Simulation summary

According to HISS, a regular Si-Si bond with added NH near the interface of SiO2 on Si(001) (depth in a-SiO2 = 0.2 Å, relative to interface 2) (remark: one site in one model; shallow levels aren't counted; a lower structure may be missing) has a defect charge stable across the Si bandgap of 0.00 e.
At the HISS level, a Si vacancy with 2 added H atoms near the Si3N4/Si(001) interface (depth in Si = 1.2 Å, relative to interface 1) (remark: one site in one model; shallow levels aren't counted; includes a wider rearrangement of the stack) shows a defect charge stable across the Si bandgap of 0.00 e.
At the r²SCAN level, H_i close to the Si(001)–HfSiO4 boundary (0.6 Å into the Si from interface 1, the upper (001) face of Si against HfSiO4, bonded to 1 O at charge +1, bonded to 2 Hf at charge -1) (remark: one site in one model; shallow levels aren't counted; its depth differs with its charge) shows a defect charge stable across the Si bandgap of 1 e.
According to HSE, a Si dangling bond (backed by two N and one O) with added O near the interface of Si2N2O on Si(001) (depth in a-Si2N2O = 3.4 Å, relative to interface 2) (remark: one site in one model; shallow levels aren't counted; a lower structure may be missing; the passivant also bonds to other atoms) has a defect charge stable across the Si bandgap of -1 e.